clean W(110), C atom (bonded to 3 C, and to W of the surface) of intact adsorbed Ru(EtCp)2, coverage = 0.88/nm2; r2SCAN+rVV10 (remark: partly dissociated, with a bond stretched by over 18%); minimum C–C bond length: 1.50 Å; maximum bond distance r_max(C–C): 1.54 Å; C–W(surf) bond length: 2.20 Å; vertical distance above the highest heavy atom of the adsorbate-free surface: 2.2 Å